Within PBEsol, cubic PtSi (platinum silicide) (Pm-3m) (lattice fixed to that of CoSi) is found to have a density of states N(E) averaged over approximately E<sub>F</sub> ± 0.2 eV of 0.215 states/eV per atom, a mean carrier speed at the Fermi energy of 11.74 10⁵ m/s, an elastic constant C<sub>11</sub> of 763.0 GPa, an elastic constant C<sub>12</sub> of 766.3 GPa, an elastic constant C<sub>44</sub> of 264.3 GPa and a Voigt–Reuss–Hill shear modulus of 81.74 GPa.

hexagonal TiC (titanium carbide) (P6<sub>3</sub>/mmc) (10 GPa) was studied in PBE, where its total DOS at the Fermi energy equals 0.141 states/eV per atom.

CdZrCSe (P3m1) (-2% uniaxial strain along [0001]) was studied in SevenNet-l3i5 (machine-learned potential), where its strain energy per atom equals 1.392 meV/atom and its uniaxial stress (+ tensile, − compressive) equals -0.915 GPa.

trigonal CuAlTe<sub>2</sub> (copper aluminum telluride) (P3m1) ((0001)-plane biaxial strain: -2%) was studied in PBEsol (remark: without LO-TO splitting), where its highest Γ-point phonon frequency equals 351 cm^-1.

cubic ordered Si<sub>0.625</sub>Ge<sub>0.375</sub> (P-43m) was studied in r²SCANh, where its calculated lowest direct bandgap equals 1.141 eV.

cubic Sr-Pb compound SrPb<sub>3</sub> (Pm-3m) was studied in SCAN, where its density of states N(E) averaged over approximately E<sub>F</sub> ± 0.4 eV equals 0.460 states/eV per atom.

NaSnN (P63mc) (-3% uniaxial strain along [0001]) was studied in revPBE, where its strain energy per atom equals 4.635 meV/atom and its uniaxial stress (+ tensile, − compressive) equals -2.529 GPa.

hcp La (P6<sub>3</sub>/mmc) ((0001)-plane biaxial strain: +1.6%, cell clamped out of plane) was studied in r²SCAN, where its density of states N(E) averaged over approximately E<sub>F</sub> ± 0.2 eV equals 1.957 states/eV per atom, its mean carrier speed at the Fermi energy equals 3.448 10⁵ m/s, its strain energy per atom equals 3.860 meV/atom and its direction-averaged in-plane stress σ<sub>ip</sub> (positive for tension) equals 0.909 GPa.

Within PBEsol, cubic Ca-Ho-Pd compound CaHoPd<sub>2</sub> (Fm-3m) ((001)-plane biaxial strain: -1.5%) (remark: not the ground state) is found to have a mean carrier speed at the Fermi energy of 1.076 10⁵ m/s, a spin polarization near the Fermi level of -83.94 %, a largest local magnetic moment (spin contribution) of 3.540 μB, a strain energy per atom of 2.481 meV/atom and a direction-averaged in-plane stress σ<sub>ip</sub> (positive for tension) of -1.691 GPa.

tetragonal Ba<sub>3</sub>ZrNb<sub>2</sub>O<sub>9</sub> (barium zirconium niobium oxide) (P4/mmm) was studied in SevenNet-l3i5 (machine-learned potential), where its mean atomic volume equals 14.7 A^3/atom.

YLu3Ni4Sb4 (P-43m) (at 6 GPa) was studied in r²SCAN, where its mean atomic volume equals 19.3 A^3/atom.

Within PET-MAD-S 1.6 (machine-learned potential), rhombohedral NaAsF<sub>4</sub> (R-3m) is found to have an elastic constant C<sub>44</sub> of 34.18 GPa.